{"formula": "antiparallel bilayer of boron phosphide on MoS2 with its upper layer shifted 5/12 of the cell's long diagonal from AbA Ac stacking", "case": "sites lettered from the bottom, anions in capitals, strained to a common lattice, AbA Ba is at 1/3", "xc": "r2SCAN+rVV10", "remark": "not checked against measurements", "energy relative to AbA Ba stacking [meV per unit cell]": 0.05, "vertical distance between the nearest atomic planes of adjacent layers [Å]": 3.536, "electrostatic potential offset between vacuum plateaus (top minus bottom) [mV]": 135.7}